{"compound": "wurtzite AlN", "space_group": "P63mc", "system": "Hf on Al's site next to interstitial H, charge +1, spin 1/2, about Cs symmetry, nucleus: N with 3 Al at 1.90 to 1.92 Å and 1 Hf at 2.06 Å, 2.19 Å from the atom with the most spin", "method": "r2SCAN on HSE06 geometries", "remark": "this charge is never the stable one", "¹⁴N nuclear quadrupole coupling constant [MHz]": -0.76, "spin density integrated over the atom's Voronoi cell [electrons]": 0.052}
{"compound": "BN", "space_group": "F-43m", "system": "Cr on B's site, charge -2, spin 5/2, about Td symmetry, nucleus: N with 4 B at 1.55 to 1.59 Å, 3.0 Å from the atom with the most spin, mean of 12 alike", "method": "r2SCAN on HSE06 geometries", "¹⁴N nuclear quadrupole coupling constant [MHz]": -0.17, "spin density integrated over the atom's Voronoi cell [electrons]": 0.014}
{"compound": "alpha-GaN", "system": "F_N–Zn_Ga pair, charge 0, spin 1/2, about C1 symmetry, nucleus: N with 4 Ga at 1.94 to 1.96 Å, 1.96 Å from the atom with the most spin, the lower in isotropic coupling's size of 2 such", "method": "r2SCAN on HSE06 geometries", "remark": "this charge is never the stable one", "¹⁴N nuclear quadrupole coupling constant [MHz]": -0.20, "spin density integrated over the atom's Voronoi cell [electrons]": 0.060}